DFT results

C10H24Cu2N4O8 [P-1], at 4 GPa; LDA+U (remark: not the ground state; doubtful); electron effective mass: 6.06 m₀
scheelite-type lutetium vanadate, biaxially strained by -0.8% in the (001) plane; HSE; electron effective mass: 2.03 m₀
C2H5N3O3 [Cc, no. 9], at 2 GPa; r2SCAN+rVV10; electron effective mass: 2.24 m₀
C4H10N4O2 [P-1], at 2 GPa; HSE06+D3 (remark: doubtful: the cell may not be fully relaxed); electron effective mass: 1.60 m₀
fluorobenzoic acid [P21, no. 4]; MS-PBEl (remark: doubtful); electron effective mass: 4.41 m₀
CaPtO3 [P6322, no. 182]; r2SCAN+D3(BJ) (remark: doubtful); electron effective mass: 1.80 m₀
KCdCO3H [P-6m2, no. 187]; GGA-PBEsol; electron effective mass: 0.34 m₀
MoSeTe [Cm, no. 8]; rev-vdW-DF2 (remark: doubtful); electron effective mass: 0.58 m₀
BeMnTe2 [I-42d, no. 122]; DFT-LDA (remark: doubtful); electron effective mass: 2.34 m₀
BaSrPCl [R3m]; TM; electron effective mass: 0.47 m₀
carbon ditelluride [Pbcn, no. 60], biaxially strained by -1.6% in the (001) plane; r2SCAN+D3(BJ) (remark: doubtful); electron effective mass: 0.63 m₀
AlB3P3As [Cm, no. 8]; vdW-DF-C09; electron effective mass: 0.36 m₀
SrCaRuH6 [F-43m]; HSE; electron effective mass: 0.70 m₀
C2H7N3O2 [P-1, no. 2], at 2 GPa; rev-vdW-DF2; electron effective mass: 3.14 m₀
TlInCl6 [C2, no. 5], biaxially strained by -2.4% in the (001) plane; HSE06+D3; electron effective mass: 0.85 m₀
Ca2AlNbO6 [Fm-3m, no. 225]; GGA-PBEsol; electron effective mass: 0.79 m₀